Computed values

AgBiCo₂F₈ (Cmmm, No. 65) by HSE06 hybrid DFT -> calculated E_g (direct) 4.04 eV, bandgap calculated with spin–orbit coupling (SOC) 3.55 eV
BaLaCoNbO₆ (P1, No. 1) by r²SCAN+U -> calculated E_g (direct) 2.97 eV
Rb₂NaAlH₆ (Fm-3m, No. 225) by HSE06 hybrid DFT -> calculated E_g (direct) 3.75 eV, bandgap calculated with spin–orbit coupling (SOC) 3.31 eV
Rb₄PdP₂Se₈ (P-1, No. 2) by HSE06 hybrid DFT -> calculated E_g (direct) 2.30 eV, bandgap calculated with spin–orbit coupling (SOC) 2.27 eV
AgPuF6 (P-31c) by HSE06 hybrid DFT -> calculated E_g (direct) 1.68 eV
zinc-blende ZnO by HSE06 hybrid DFT -> calculated E_g (direct) 2.41 eV, bandgap calculated with spin–orbit coupling (SOC) 2.38 eV [experiment: band gap 3.27 eV (zinc blende)]
TlCuCoCl₄ (I-4, No. 82) by HSE06 hybrid DFT -> calculated E_g (direct) 2.95 eV, bandgap calculated with spin–orbit coupling (SOC) 2.89 eV
K(H₂S)(SH) (Cmc2₁, No. 36) by HSE06 hybrid DFT -> calculated E_g (direct) 4.77 eV, bandgap calculated with spin–orbit coupling (SOC) 4.76 eV
Sr₂CePtO₆ (C2/m, No. 12) by r2SCAN meta-GGA -> calculated E_g (direct) 1.67 eV, bandgap calculated with spin–orbit coupling (SOC) 1.46 eV
Y4Bi2S9 (P-3c1) by HSE06 hybrid DFT -> calculated E_g (direct) 3.07 eV, bandgap calculated with spin–orbit coupling (SOC) 2.14 eV, calculated lowest direct bandgap including spin-orbit interaction 2.14 eV
KNaSmTaO₅ (P4/nmm, No. 129) by GW (G0W0 from r²SCAN) (remark: 4f levels left out) -> calculated E_g (direct) 5.85 eV, Z_VBM 0.77, spectral weight of the quasiparticle peak at the CBM 0.84, bandgap calculated with spin–orbit coupling (SOC) 5.85 eV, calculated lowest direct bandgap including spin-orbit interaction 5.85 eV
Na₆O(PO₄)Br (F-43m, No. 216) by HSE06 hybrid DFT -> calculated E_g (direct) 4.03 eV, bandgap calculated with spin–orbit coupling (SOC) 3.97 eV